Relaxed structures from a DFT study of interstitial O near the interface of amorphous HfO2 on amorphous Al2O3

They can include metastable forms and reference structures, such as a clean host or a free molecule. Learned potentials proposed many of the starting structures, and made any amorphous part.

A periodic cell (Al104Hf80O317, charge -1, net moment 1 μB), relaxed in HSE06:
501
Lattice="11 11 0 -11 11 0 0 0 23.3476" pbc="T T T"
Al 3.309 7.167 0.016
O 0.774 4.513 0.135
Hf 0.064 6.558 0.204
O 0.783 15.539 0.15
Hf 0.098 17.564 0.205
Hf 1.242 20.504 0.31
Hf 1.202 9.513 0.364
Hf -6.284 13.281 0.431
O -1.304 3.055 0.498
O 3.768 5.464 0.522
O -3.809 7.334 0.524
O -8.559 11.185 0.502
Hf 4.713 13.333 0.455
O -1.301 14.081 0.517
O 3.792 16.438 0.494
O 7.122 7.261 0.591
O 2.431 11.176 0.555
Hf -2.8 12.839 0.781
Hf 8.199 12.813 0.787
Hf -6.433 9.957 0.93
Hf 4.537 9.994 0.944
O 1.766 7.607 1.15
O -0.868 8.269 1.138
Hf 8.088 8.926 1.082
Hf -2.867 8.977 1.079
O 1.758 18.595 1.123
O -0.946 19.201 1.148
O -6.551 7.794 1.289
O 4.435 7.834 1.314
O -3.514 5.056 1.512
O -2.371 11.002 1.481
O 8.615 10.964 1.473
O -3.513 15.992 1.563
O 1.025 1.945 1.674
O 1.025 12.949 1.709
Hf -5.636 5.818 1.831
Hf 5.368 5.819 1.843
O -4.64 9.823 1.784
O 6.334 9.832 1.781
O -5.916 14.758 1.942
O -0.786 5.662 1.989
O -6.577 12.151 2.003
O 4.411 12.197 2.02
O 5.098 14.769 1.97
O -0.783 16.648 2.01
Hf 0.102 3.782 2.13
Hf 0.104 14.794 2.155
O 0.907 20.835 2.322
O 0.937 9.84 2.38
O -7.548 9.915 2.572
O 3.483 9.95 2.627
O -3.921 12.761 2.6
O 7.086 12.752 2.616
Hf -8.618 11.714 2.733
Hf 2.382 11.726 2.78
Hf 2.92 18.979 3.013
O 1.651 4.415 3.054
Hf 2.928 8.018 3.052
O 1.659 15.403 3.086
Hf -0.308 19.311 3.129
Hf -0.301 8.305 3.154
O -2.516 9.033 3.158
O 8.451 9.019 3.16
Hf -2.559 5.275 3.254
O 3.923 6.293 3.313
Hf -2.551 16.265 3.299
O 3.925 17.265 3.311
Hf -3.58 10.899 3.36
Hf 7.415 10.88 3.354
O -1.442 3.5 3.494
O -4.369 6.476 3.466
O -1.435 14.496 3.528
O -4.38 17.465 3.484
O 1.233 7.173 3.699
Hf -5.692 13.64 3.657
Hf 5.308 13.632 3.678
O 1.216 18.175 3.684
O -7.503 12.831 4.124
O -1.564 6.948 4.179
O 3.518 12.8 4.182
O -1.566 17.952 4.183
O -3.881 3.986 4.302
O -3.885 14.973 4.326
O -9.717 11.846 4.421
O -2.013 11.571 4.489
O 8.976 11.57 4.476
O 1.278 11.856 4.461
Hf 2.609 5.186 4.602
O -6.475 15.242 4.599
O 4.528 15.225 4.631
Hf 2.624 16.167 4.628
Hf -3.517 7.933 4.724
Hf 7.478 7.93 4.737
O -4.615 9.755 4.707
O 6.385 9.765 4.737
O -7.743 8.567 4.876
O 3.26 8.584 4.923
O -0.206 9.146 4.971
Hf 8.409 13.526 5.029
O -0.218 20.151 4.95
O -4.529 12.576 5.148
Hf -2.589 13.519 5.052
O 6.461 12.597 5.177
Hf -0.213 11.101 5.495
Hf 10.785 11.102 5.462
O 1.92 3.535 5.574
Hf -5.273 5.567 5.642
O 1.926 14.522 5.607
Hf -5.281 16.563 5.637
O -3.255 6.073 5.777
O -5.231 7.596 5.836
O -3.252 17.059 5.766
O 5.773 7.597 5.866
Hf -6.352 9.287 5.994
Hf 4.658 9.293 6.043
O -0.938 5.105 6.149
O 1.325 6.07 6.051
Hf -0.484 7.194 6.11
O -6.814 11.27 6.072
Hf -8.364 12.639 6.079
Hf 2.633 12.639 6.138
O 1.331 17.054 6.06
Hf -0.475 18.181 6.092
O -0.703 2.083 6.159
O -2.404 8.626 6.213
O 8.595 8.609 6.219
O 4.174 11.272 6.188
O -0.699 13.077 6.192
O -0.933 16.089 6.155
O 3.811 5.902 6.439
O 3.819 16.9 6.453
O -9.584 11.026 6.811
O 1.415 11.022 6.848
O -2.877 3.18 6.889
O -2.871 14.176 6.915
Hf 0.643 4.139 7.014
O -6.654 13.812 6.996
O 4.339 13.803 7.038
Hf 0.648 15.124 7.042
Hf -5.346 12.239 7.186
Hf 5.685 12.262 7.211
O 0.912 8.217 7.334
O 0.919 19.209 7.309
O -1.09 10.635 7.432
O 9.912 10.623 7.386
O -4.727 4.997 7.51
Hf -2.574 5.112 7.486
O -3.265 11.822 7.511
O 7.754 11.827 7.521
O -4.73 15.994 7.506
Hf -2.574 16.115 7.486
Hf -3.069 9.838 7.586
Hf 7.937 9.841 7.578
Hf 2.55 6.963 7.659
O -5.109 10.114 7.665
O 5.9 10.139 7.711
Hf 2.549 17.959 7.667
O 1.595 2.425 7.822
O -7.298 8.698 7.806
O 3.697 8.709 7.841
O -1.43 6.939 7.871
O 1.61 13.421 7.886
O -1.411 17.933 7.861
Hf -1.545 1.805 8.072
Hf -1.567 12.801 8.094
O -0.929 3.812 8.42
O 1.505 5.341 8.397
Hf 0.646 9.95 8.394
O -0.916 14.805 8.444
O 1.515 16.326 8.419
Hf 0.645 20.944 8.35
Hf -6.117 15.026 8.626
Hf 4.897 15.032 8.642
O -7.124 11.785 8.654
O 3.903 11.854 8.871
O -5.001 13.352 8.928
O 6.029 13.369 8.944
O 4.122 5.892 9.295
O 4.133 16.893 9.322
O -0.002 0.802 9.359
O -2.62 9.246 9.38
O 8.374 9.238 9.37
Hf -6.718 9.923 9.4
O 0.008 11.829 9.413
O -2.634 5.475 9.535
Hf 4.262 9.929 9.454
O -2.627 16.489 9.526
Hf -8.785 12.644 9.598
O 3.177 3.505 9.666
O -8.873 10.346 9.716
Hf 2.173 12.69 9.728
O 3.211 14.505 9.713
O 2.109 10.349 9.776
Hf -1.589 7.33 9.879
O 2.242 7.299 9.936
O -0.009 8.66 9.917
Hf -1.58 18.333 9.868
O 2.248 18.315 9.908
O -0.01 19.683 9.9
O -2.095 2.169 9.987
O -5.224 8.458 10.015
O 5.765 8.456 10.019
O -2.138 13.18 9.995
Hf 2.194 5.218 10.281
Hf 2.214 16.23 10.304
O -5.158 10.944 10.411
Hf -1.443 4.053 10.532
O 5.791 10.928 10.522
Hf -1.418 15.068 10.53
O 0.77 3.817 10.568
O 0.842 14.778 10.631
O -5.399 14.982 10.778
O 5.576 14.975 10.795
Hf 4.509 7.138 10.87
Hf -6.484 7.154 10.882
Hf -5.405 12.889 10.88
Hf 5.447 12.885 10.872
O -0.529 6.039 11.036
O -0.495 17.042 11.018
Hf -3.768 9.61 11.077
Hf 7.227 9.599 11.071
O 3.613 8.95 11.243
O -7.376 8.977 11.218
O -7.292 12.499 11.238
Hf -0.826 0.858 11.296
Hf -0.84 11.872 11.329
Hf 1.511 19.908 11.335
Hf 1.496 8.877 11.375
O 3.601 12.56 11.432
O -2.657 7.869 11.493
O -2.647 18.86 11.489
O 1.276 1.458 11.56
O 8.227 11.267 11.749
O 1.21 12.465 11.732
O -2.789 11.29 11.78
O -2.819 4.378 12.041
O 3.198 5.913 12.002
O -4.888 6.482 12.015
O 6.111 6.492 12.019
O -2.782 15.463 12.023
Al -4.51 15.751 12.046
O 3.168 16.983 12.026
O -0.841 2.705 12.123
Al -4.539 4.735 12.06
O -0.073 10.079 12.085
O -0.88 13.755 12.095
O -0.025 21.123 12.085
Al 0.858 3.178 12.223
Al 0.822 14.216 12.335
Al -8.277 12.204 12.715
O 6.35 13.001 12.687
O -4.551 13.102 12.702
Al -0.293 6.242 12.791
O 1.086 7.416 12.835
Al -0.281 17.301 12.782
O 1.078 18.487 12.78
Al 2.637 12.228 12.925
Al -3.548 7.309 12.964
O -4.193 9.082 12.995
O 6.823 9.075 12.998
Al -3.539 18.315 12.971
O 0.623 4.758 13.119
O 2.067 10.396 13.211
O -8.887 10.463 13.201
O 0.557 15.801 13.175
Al 8.044 12.285 13.31
Al -2.889 12.357 13.338
O 2.21 2.882 13.366
O -2 6.286 13.534
Al 2.727 6.55 13.625
O -6.77 11.65 13.639
O -1.142 11.769 13.606
O 2.123 13.931 13.569
O -1.964 17.347 13.563
O 9.784 11.698 13.655
Al 2.685 17.674 13.654
O -4.514 4.568 13.847
Al 0.285 10.612 13.838
O 4.111 11.612 13.837
O -4.429 15.601 13.838
Al -2.646 15.557 13.944
Al 0.314 21.641 13.866
Al -2.721 4.49 13.964
O 3.539 8.132 13.952
O -7.451 8.226 13.984
Al -5.395 12.544 14.194
Al 5.541 12.512 14.222
O -2.435 2.755 14.262
Al 3.493 9.925 14.273
Al -7.432 10.029 14.255
O -2.332 13.841 14.256
O 4.346 5.838 14.487
O 6.957 11.446 14.524
O -3.995 11.482 14.498
O 4.279 16.889 14.5
Al 1.488 4.035 14.68
O -4.264 7.268 14.714
O 6.726 7.28 14.736
Al -4.162 9.721 14.657
Al 6.797 9.682 14.666
Al 1.514 15.222 14.796
O 0.82 1.154 14.899
Al -0.837 2.057 14.884
Al -0.771 13.088 14.927
Al -6.112 7.536 15.025
Al 4.875 7.505 15.014
O 0.824 12.054 15
O 1.928 5.786 15.072
Al -5.614 15.611 15.118
Al 5.279 15.617 15.136
O 1.766 17.044 15.054
O -0.148 9.544 15.198
O -0.187 20.579 15.193
O -0.201 3.726 15.319
O -5.818 9.512 15.287
O 5.144 9.471 15.286
O -5.794 13.825 15.358
O 5.146 13.817 15.365
O -0.116 14.74 15.459
O 8.201 9.145 15.596
O -2.762 9.157 15.566
O -2.642 5.087 15.773
Al -2.788 7.259 15.816
O -7.951 10.784 15.773
O -2.596 16.175 15.789
O 2.845 10.337 15.853
Al -2.811 18.277 15.88
O 2.367 3.154 15.994
O -1.012 6.897 15.986
Al -8.841 12.301 16.042
O -1.589 12.159 16.165
O -1.05 18.051 16.206
Al 9.316 10.351 16.335
O 9.567 12.156 16.29
O 2.567 15.12 16.311
Al -0.809 5.064 16.399
Al 0.044 8.233 16.371
Al -1.609 10.323 16.427
Al 1.552 11.379 16.471
Al -0.796 16.165 16.462
Al 0.093 19.382 16.484
O -6.527 7.339 16.709
O 4.325 7.338 16.682
Al 2.217 6.18 16.808
O -5.166 15.864 16.877
O 5.782 15.882 16.896
Al 2.221 17.007 16.891
Al 4.297 10.224 16.972
Al -6.617 10.296 16.972
O 1.613 7.853 17.128
Al -5.519 13.423 17.125
Al 5.386 13.416 17.12
O 1.649 18.829 17.142
O 5.105 11.745 17.248
O -5.717 11.758 17.2
Al -3.429 4.601 17.316
O 0.66 5.455 17.335
Al -3.38 15.634 17.333
O -3.781 13.829 17.367
O 7.149 13.792 17.358
O -3.532 7.141 17.452
O 0.135 10.799 17.475
Al -2.543 12.596 17.536
Al 8.425 12.596 17.528
O 0.614 16.513 17.451
O -3.654 18.16 17.486
O -0.989 9.046 17.603
O 7.956 10.912 17.589
O 2.324 12.472 17.61
O -0.643 20.661 17.607
O -2.885 10.887 17.711
Al 2.519 3.346 17.784
Al 5.614 7.617 17.813
Al -5.24 7.674 17.801
O -8.54 12.512 17.75
Al 2.459 14.214 17.804
O -1.447 4.282 17.9
O 3.168 5.147 17.885
O -1.485 15.355 17.942
O 5.498 9.341 18.035
O -5.384 9.387 18.019
O -7.993 10.035 18.187
O 2.915 10.067 18.247
O 4.282 14.259 18.345
Al 4.881 4.972 18.442
O -6.614 14.154 18.405
Al 4.872 16.116 18.484
O 3.156 16.602 18.506
Al 2.162 19.6 18.634
Al 2.074 8.618 18.665
Al 6.867 10.201 18.724
Al -4.022 10.165 18.786
O 1.159 3.533 18.952
Al 0.114 5.043 19.03
O 1.122 14.494 18.97
O -1.914 1.984 19.089
O -3.373 5.059 19.057
O -1.886 13.034 19.089
Al 0.088 15.998 19.077
O -3.423 16.115 19.076
O 5.298 6.575 19.172
O -5.421 6.668 19.207
Al -0.209 10.477 19.191
Al -8.3 11.464 19.244
Al -0.281 21.336 19.209
Al -2.994 6.878 19.282
Al 2.716 11.479 19.307
Al -3.025 17.949 19.284
Al -2.178 3.768 19.546
O -1.254 6.729 19.485
O 7.598 8.822 19.536
O -3.332 8.744 19.578
O 0.618 8.972 19.596
O -10.133 11.6 19.562
Al -2.229 14.8 19.568
O -1.325 17.911 19.554
O 0.708 19.95 19.63
O 0.976 11.595 19.844
O 1.129 6.252 19.929
O 3.06 18.908 19.948
O 3.034 7.941 19.953
O 1.001 17.189 20.033
O -4.264 11.388 20.107
O 6.704 11.4 20.092
Al 1.013 2.282 20.189
O 2.844 13.032 20.16
O 5.376 15.471 20.216
O -1.514 10.782 20.332
O -8.239 12.965 20.273
Al 1.085 13.309 20.277
Al 4.035 14.258 20.326
O -5.664 15.427 20.26
Al -0.018 7.54 20.402
O 9.466 10.733 20.37
Al -7.031 14.2 20.382
O -0.74 4.163 20.525
O -7.18 10.615 20.526
Al 8.277 12.234 20.517
Al -2.713 12.264 20.502
Al 2.697 17.185 20.482
Al -0.002 18.562 20.454
O 3.816 10.65 20.555
O -0.795 15.178 20.557
Al 2.685 6.316 20.769
O -3.209 13.998 20.817
O 7.855 13.998 20.85
Al -5.218 6.093 20.991
Al 5.706 6.072 20.978
O -3.757 17.958 21.028
O 2.983 4.535 21.113
O -3.608 6.895 21.127
Al -6.979 8.84 21.121
Al 3.983 8.891 21.148
O 2.997 15.484 21.105
Al -5.692 11.281 21.249
Al -3.715 8.644 21.296
Al 7.232 8.692 21.25
Al 5.302 11.329 21.268
O -5.936 13.234 21.414
O 5.096 13.266 21.381
O -5.295 9.357 21.56
O 5.661 9.377 21.6
Al -4.625 14.475 21.629
Al 6.42 14.468 21.64
O -6.581 6.992 21.693
O 4.318 6.974 21.704
O 0.512 2.409 21.906
O 0.544 13.457 21.956
O 0.049 8.059 22.114
Al -1.397 10.639 22.076
Al 9.575 10.592 22.116
O 0.089 19.12 22.163
Al -0.609 3.857 22.338
O -2.447 12.033 22.28
O 8.506 11.978 22.294
O 1.998 17.343 22.339
O -4.622 5.061 22.406
O 1.947 6.353 22.417
O -2.555 9.347 22.429
O 8.402 9.294 22.434
Al -0.609 14.888 22.365
O -4.613 16.078 22.402
O -1.525 5.52 22.699
O -1.541 16.545 22.721
O -7.838 8.969 22.766
O 3.118 8.98 22.778
Al 2.527 15.595 22.849
Al 2.526 4.573 22.89
O -10.905 10.943 22.882
O 0.102 10.956 22.895
O -5.795 11.395 23.025
O 5.165 11.439 23.037
Al -3.216 5.799 23.212
O -8.145 13.818 23.228
O 2.851 13.82 23.237
Al 1.377 1.57 23.279
Al 1.389 12.584 23.324
O -4.357 13.711 23.281
O 6.652 13.703 23.293
Al -3.219 16.739 23.295
Al 3.357 18.133 23.265

A periodic cell (Al104Hf80O317, charge -2), relaxed in HSE06:
501
Lattice="11 11 0 -11 11 0 0 0 23.3476" pbc="T T T"
Al 3.297 7.172 0
O 0.77 4.52 0.128
Hf 0.056 6.566 0.176
O 0.778 15.546 0.153
Hf 0.089 17.57 0.206
Hf 1.243 20.513 0.305
Hf 1.194 9.511 0.372
Hf -6.284 13.293 0.432
O -1.303 3.059 0.5
O 3.763 5.474 0.507
O -3.815 7.375 0.493
O -8.557 11.195 0.495
Hf 4.713 13.352 0.457
O -1.298 14.086 0.522
O 3.776 16.442 0.499
O 7.104 7.258 0.604
O 2.43 11.175 0.567
Hf 8.206 12.81 0.786
Hf -2.805 12.854 0.792
Hf -6.428 9.959 0.925
Hf 4.533 9.994 0.926
O 1.761 7.598 1.138
O -0.854 8.287 1.13
Hf 8.074 8.926 1.084
Hf -2.861 8.995 1.094
O 1.751 18.598 1.121
O -0.963 19.195 1.15
O -6.555 7.797 1.284
O 4.427 7.842 1.296
O -3.511 5.1 1.476
O -2.373 11.015 1.493
O 8.614 10.962 1.477
O -3.512 15.989 1.562
O 1.03 1.955 1.671
O 1.028 12.95 1.72
Hf -5.636 5.829 1.822
Hf 5.365 5.83 1.832
O -4.642 9.832 1.792
O 6.327 9.84 1.777
O -5.919 14.769 1.941
O -0.772 5.691 1.984
O -6.58 12.163 2.003
O 4.409 12.228 2.027
O 5.109 14.787 1.971
O -0.788 16.645 2.011
Hf 0.108 3.795 2.12
Hf 0.104 14.798 2.158
O 0.9 20.846 2.314
O 0.966 9.802 2.398
O -7.553 9.918 2.559
O 3.507 9.963 2.625
O -3.927 12.767 2.606
O 7.088 12.759 2.612
Hf -8.615 11.724 2.728
Hf 2.392 11.729 2.787
O 1.657 4.413 3.048
Hf 2.928 8.033 3.039
Hf 2.914 18.981 3.01
O 1.659 15.412 3.09
Hf -0.315 19.331 3.126
Hf -2.565 5.281 3.218
Hf -0.292 8.256 3.152
O -2.516 9.029 3.164
O 8.442 9.026 3.16
O 3.925 6.308 3.302
Hf -2.554 16.266 3.3
O 3.92 17.269 3.309
Hf -3.587 10.905 3.374
Hf 7.412 10.888 3.356
O -1.44 3.513 3.477
O -4.363 6.483 3.455
O -1.438 14.493 3.526
O -4.382 17.468 3.479
O 1.255 7.142 3.697
Hf 5.306 13.636 3.675
Hf -5.692 13.652 3.657
O 1.203 18.193 3.681
O -7.5 12.837 4.123
O -1.573 6.933 4.184
O 3.515 12.808 4.187
O -1.57 17.958 4.175
O -3.873 4.001 4.29
O -3.887 14.971 4.329
O -9.719 11.857 4.41
O -2.01 11.565 4.49
O 8.972 11.583 4.473
O 1.281 11.843 4.467
Hf 2.597 5.21 4.596
O 4.532 15.229 4.636
O -6.481 15.255 4.591
Hf 2.631 16.164 4.634
Hf -3.522 7.928 4.727
Hf 7.475 7.933 4.734
O -4.619 9.751 4.709
O 6.389 9.772 4.742
O -7.752 8.576 4.87
O 3.257 8.597 4.91
O -0.231 20.167 4.944
O -0.201 9.123 4.96
Hf 8.408 13.543 5.024
O -4.523 12.565 5.141
Hf -2.584 13.514 5.051
O 6.458 12.61 5.172
Hf -0.211 11.079 5.497
Hf 10.787 11.117 5.456
O 1.92 3.549 5.568
O 1.927 14.516 5.605
Hf -5.286 16.567 5.631
Hf -5.276 5.566 5.666
O -3.269 6.089 5.811
O -5.246 7.593 5.824
O -3.252 17.059 5.758
O 5.77 7.601 5.859
Hf -6.359 9.286 5.993
Hf 4.652 9.294 6.042
O 1.314 6.074 6.058
Hf -0.502 7.195 6.134
O -6.816 11.268 6.068
Hf 2.628 12.632 6.144
Hf -8.359 12.65 6.076
O -0.937 16.08 6.14
O 1.324 17.054 6.052
Hf -0.483 18.178 6.079
O -0.701 2.098 6.151
O -0.948 5.112 6.164
O -2.403 8.627 6.214
O 8.595 8.602 6.219
O 4.176 11.275 6.176
O -0.701 13.064 6.19
O 3.805 5.912 6.431
O 3.814 16.901 6.461
O -9.584 11.034 6.798
O -2.883 3.186 6.885
O 1.411 11.009 6.852
O -2.873 14.168 6.912
Hf 0.638 4.136 7.01
O -6.652 13.807 6.986
O 4.336 13.809 7.045
Hf 0.646 15.118 7.036
Hf -5.346 12.23 7.186
Hf 5.676 12.266 7.217
O 0.903 8.213 7.345
O 0.909 19.216 7.288
O -1.091 10.625 7.432
O 9.907 10.634 7.379
O -4.735 4.997 7.533
Hf -2.58 5.114 7.507
O -3.266 11.81 7.523
O 7.744 11.833 7.516
O -4.731 15.996 7.497
Hf -2.574 16.11 7.478
Hf -3.067 9.824 7.603
Hf 7.931 9.846 7.566
Hf 2.543 6.958 7.669
O -5.109 10.102 7.661
O 5.895 10.139 7.703
Hf 2.523 17.964 7.663
O 1.603 2.427 7.814
O -7.3 8.689 7.802
O 3.689 8.709 7.835
O -1.44 6.945 7.895
O 1.603 13.413 7.882
O -1.401 17.92 7.853
Hf -1.547 1.799 8.066
Hf -1.567 12.796 8.096
Hf 0.649 20.951 8.344
O -0.937 3.804 8.419
O 1.498 5.331 8.398
Hf 0.639 9.944 8.408
O -0.915 14.805 8.437
O 1.553 16.291 8.4
Hf -6.118 15.03 8.622
O -7.113 11.775 8.653
Hf 4.885 15.033 8.663
O 3.89 11.843 8.84
O -4.996 13.355 8.911
O 6.02 13.371 8.955
O 0.016 0.799 9.348
O 4.108 5.893 9.277
O -2.609 9.227 9.391
O 8.355 9.228 9.353
Hf -6.704 9.905 9.397
O 0.003 11.825 9.413
O 4.148 16.906 9.362
Hf 4.254 9.924 9.453
O -2.628 16.49 9.515
O -2.633 5.471 9.556
Hf -8.781 12.648 9.598
O 3.183 3.506 9.662
O -8.861 10.329 9.707
Hf 2.179 12.682 9.721
O 3.198 14.504 9.719
O 2.108 10.348 9.78
Hf -1.584 7.315 9.917
O 2.24 7.294 9.932
O -0.005 8.651 9.931
Hf -1.588 18.337 9.859
O 2.158 18.298 9.867
O -0.035 19.705 9.881
O -2.085 2.134 9.979
O -5.19 8.447 10.011
O 5.754 8.45 10.005
O -2.14 13.189 9.991
Hf 2.172 5.211 10.287
Hf 2.219 16.254 10.309
O -5.147 10.937 10.406
O 0.794 3.754 10.544
Hf -1.439 4.018 10.536
O 5.786 10.927 10.504
Hf -1.415 15.077 10.528
O 0.828 14.823 10.641
O -5.39 14.991 10.749
O 5.556 14.981 10.815
Hf -6.397 7.131 10.922
Hf 4.502 7.126 10.86
Hf -5.399 12.886 10.856
Hf 5.461 12.884 10.888
O -0.483 5.998 11.013
O -0.51 17.065 11.027
Hf -3.753 9.607 11.096
Hf 7.213 9.587 11.06
O -7.367 8.924 11.184
O 3.611 8.94 11.239
O -7.284 12.492 11.226
Hf -0.81 0.824 11.292
Hf -0.838 11.878 11.338
Hf 1.518 19.872 11.308
Hf 1.493 8.874 11.391
O 3.612 12.544 11.421
O -2.66 18.856 11.479
O 1.293 1.416 11.554
O -2.595 7.902 11.562
O 8.233 11.24 11.734
O 1.219 12.488 11.717
O -2.794 11.306 11.785
O -2.832 4.258 11.995
O 3.204 5.906 11.993
O -4.815 6.478 12.046
O 6.108 6.481 12.009
O -2.776 15.478 12.021
Al -4.51 15.735 12.043
O 3.191 17.004 12.027
O -0.811 2.666 12.114
Al -4.509 4.719 12.062
O -0.064 10.093 12.083
O -0.88 13.764 12.086
O -0.002 21.09 12.077
Al 0.883 3.139 12.21
Al 0.819 14.23 12.334
Al -8.264 12.172 12.705
O 6.353 12.97 12.691
O -4.558 13.168 12.67
Al -0.288 6.194 12.791
O 1.083 7.394 12.82
Al -0.272 17.312 12.789
O 1.1 18.483 12.784
Al 2.644 12.236 12.92
O -4.26 9.087 12.969
O 6.809 9.068 12.987
Al -3.548 18.309 12.963
O 0.673 4.729 13.084
Al -3.481 7.3 13.058
O -8.864 10.437 13.204
O 2.075 10.415 13.198
O 0.547 15.806 13.191
Al 8.052 12.236 13.299
Al -2.884 12.384 13.339
O 2.232 2.844 13.356
O -1.998 6.146 13.429
Al 2.725 6.545 13.616
O 9.799 11.643 13.641
O -6.761 11.652 13.63
O -1.132 11.787 13.601
O 2.126 13.94 13.563
O -1.962 17.362 13.571
Al 2.745 17.685 13.671
O -4.493 4.548 13.841
Al 0.294 10.619 13.85
O 4.111 11.621 13.844
O -4.418 15.621 13.842
Al -2.636 15.572 13.943
Al 0.336 21.605 13.861
Al -2.701 4.437 13.977
O 3.519 8.139 13.952
O -7.387 8.229 13.986
O -2.416 2.69 14.211
Al 5.553 12.499 14.232
Al -5.412 12.6 14.156
Al 3.478 9.936 14.283
Al -7.409 10.028 14.269
O -2.32 13.86 14.254
O 4.356 5.851 14.469
O 6.959 11.417 14.524
O -4.035 11.543 14.452
O 4.347 16.907 14.508
Al -4.189 9.783 14.604
Al 1.509 4.007 14.66
O 6.723 7.295 14.735
Al 6.792 9.654 14.665
O -4.15 7.384 14.802
Al 1.52 15.223 14.801
O 0.828 1.118 14.894
Al -0.827 2.02 14.86
Al -0.771 13.088 14.947
Al 4.864 7.517 15.009
Al -6.023 7.554 15.042
O 0.818 12.063 15.019
O 1.944 5.757 15.054
Al -5.607 15.634 15.118
Al 5.321 15.612 15.143
O 1.813 17.042 15.053
O -0.041 9.515 15.178
O -0.176 20.555 15.194
O -0.167 3.671 15.283
O 5.134 9.472 15.284
O -5.81 9.55 15.308
O 5.171 13.806 15.38
O -5.795 13.851 15.353
O -2.74 9.413 15.456
O -0.11 14.749 15.472
O 8.207 9.135 15.593
O -2.598 4.826 15.772
O -0.992 6.782 15.751
O -7.936 10.788 15.781
O -2.594 16.184 15.801
O 2.835 10.357 15.861
Al -2.806 18.271 15.878
O 2.385 3.138 15.984
Al -8.839 12.292 16.04
Al -2.565 7.734 16.139
O -1.601 12.175 16.178
O -1.042 18.047 16.217
Al -0.838 5.012 16.336
Al 0.018 8.142 16.302
Al 9.316 10.342 16.333
O 9.565 12.142 16.283
O 2.578 15.113 16.315
Al -1.502 10.312 16.517
Al 1.496 11.353 16.508
Al -0.786 16.17 16.471
Al 0.101 19.378 16.494
O 4.333 7.332 16.674
O -6.522 7.36 16.715
Al 2.183 6.161 16.791
O -5.164 15.87 16.882
O 5.788 15.879 16.903
Al 2.247 17.011 16.894
Al 4.269 10.223 16.98
Al -6.587 10.311 16.978
O 1.594 7.833 17.103
Al -5.509 13.441 17.12
Al 5.388 13.403 17.138
O 1.66 18.832 17.148
O -5.7 11.778 17.218
Al -3.423 4.58 17.299
O 0.627 5.45 17.297
O -1.34 8.668 17.273
O 5.096 11.734 17.294
Al -3.379 15.646 17.344
O -3.771 13.84 17.381
O 7.137 13.767 17.404
O 0.638 16.511 17.448
O -3.557 7.143 17.499
O 0.088 10.784 17.481
Al 8.429 12.586 17.527
O -3.656 18.166 17.487
O 7.951 10.903 17.587
O 2.326 12.456 17.624
Al -2.536 12.593 17.556
O -0.638 20.661 17.609
Al 2.516 3.341 17.774
Al 5.609 7.62 17.808
Al -5.25 7.681 17.825
O -2.805 10.882 17.811
O -8.547 12.509 17.751
Al 2.464 14.194 17.797
O -1.413 4.277 17.932
O 3.153 5.148 17.866
O 5.473 9.339 18.035
O -5.347 9.401 18.038
O -1.465 15.383 17.963
O -7.968 10.043 18.195
O 2.882 10.055 18.25
Al 4.86 4.983 18.431
O -6.62 14.163 18.402
O 4.281 14.26 18.351
Al 4.891 16.113 18.489
O 3.175 16.614 18.517
Al 2.006 8.617 18.637
Al 2.177 19.612 18.633
Al 6.835 10.218 18.713
Al -3.979 10.15 18.833
O 1.164 3.542 18.941
O -3.384 5.042 19.047
Al 0.083 5.038 18.994
O 1.138 14.486 18.977
O -1.908 1.966 19.092
O -1.881 13.065 19.107
Al 0.11 15.982 19.069
O -3.416 16.134 19.085
O 5.272 6.582 19.169
O -5.419 6.673 19.235
Al -0.204 10.552 19.195
Al -8.302 11.473 19.248
Al -0.279 21.342 19.209
Al -3.008 6.863 19.298
Al 2.73 11.483 19.294
Al -3.034 17.973 19.289
Al -2.175 3.759 19.542
O -1.286 6.662 19.534
O 7.551 8.834 19.536
O 0.492 8.958 19.486
O -3.33 8.723 19.647
O -10.138 11.611 19.565
Al -2.222 14.823 19.583
O -1.344 17.978 19.576
O 0.726 19.966 19.632
O 1.109 6.258 19.894
O 1.007 11.59 19.884
O 3.067 18.913 19.95
O 2.961 7.976 19.962
O 0.995 17.202 20.019
O -4.254 11.391 20.136
O 6.699 11.401 20.1
Al 1.001 2.302 20.186
O 2.86 13.03 20.169
O 5.378 15.47 20.22
O -8.245 12.974 20.275
Al 1.109 13.311 20.294
Al 4.039 14.263 20.326
O -5.664 15.433 20.256
Al -0.053 7.539 20.373
O 9.462 10.717 20.372
O -1.5 10.822 20.353
Al -7.035 14.207 20.375
O -0.729 4.122 20.531
O -7.177 10.621 20.538
O 3.828 10.654 20.54
Al 8.278 12.227 20.516
Al -2.709 12.284 20.516
Al 2.693 17.186 20.464
Al 0.003 18.581 20.455
O -0.782 15.199 20.565
Al 2.655 6.328 20.747
O -3.2 14.023 20.838
O 7.854 13.994 20.85
Al -5.241 6.086 21.007
Al 5.688 6.08 20.973
O -3.778 17.969 21.032
O 2.977 4.547 21.098
Al -6.981 8.846 21.13
Al 3.96 8.901 21.137
O 2.993 15.488 21.103
O -3.615 6.863 21.188
Al 7.208 8.704 21.252
Al -5.689 11.289 21.258
Al 5.297 11.338 21.274
Al -3.724 8.622 21.357
O -5.939 13.245 21.415
O 5.095 13.273 21.389
O -5.302 9.355 21.597
O 5.639 9.382 21.631
Al -4.632 14.488 21.63
Al 6.423 14.465 21.644
O -6.59 6.998 21.706
O 4.295 6.989 21.681
O 0.52 2.405 21.914
O 0.545 13.462 21.963
O 0.046 8.07 22.086
Al 9.572 10.579 22.116
Al -1.397 10.658 22.091
O 0.09 19.134 22.167
Al -0.61 3.851 22.336
O -2.45 12.049 22.298
O 8.509 11.972 22.294
O 1.986 17.345 22.332
O -4.663 5.05 22.425
O 1.932 6.356 22.4
O 8.385 9.292 22.438
O -2.547 9.363 22.445
Al -0.611 14.894 22.369
O -4.633 16.091 22.408
O -1.53 5.524 22.688
O -1.551 16.55 22.725
O -7.846 8.973 22.767
O 3.098 8.988 22.771
Al 2.519 15.6 22.846
Al 2.522 4.582 22.875
O -10.913 10.94 22.885
O 0.1 10.97 22.917
O -5.791 11.407 23.032
O 5.154 11.455 23.041
Al -3.235 5.845 23.148
O -8.142 13.832 23.224
O 2.846 13.825 23.24
Al 1.388 1.582 23.278
Al 1.385 12.583 23.334
O -4.359 13.725 23.285
O 6.659 13.699 23.296
Al -3.23 16.742 23.296
Al 3.342 18.136 23.265
